Simulation summary

| Compound | Space group | System | Theory | Result |
|---|---|---|---|---|
| tetragonal Ba2PbSnO6 | P4/mmm, No. 123 | - | PBE | energy of formation -1.91 eV per atom |
| CuMnO2 | P-1 | +3% biaxial strain in the (001) plane | PBEsol | theoretical band gap 0.65 eV |
| hexagonal TaNbVN3 | P-6m2, No. 187 | P-6m2 order with 14% unlike pairs | LDA | density of states within about 0.4 eV of the Fermi level 0.146 states/eV per atom; energy relative to the P3m1 order -0.438 meV/atom |
| trigonal Cu2HgSiO4 | P-3m1, No. 164 | - | PBE | volume 12.6 Å³ per atom |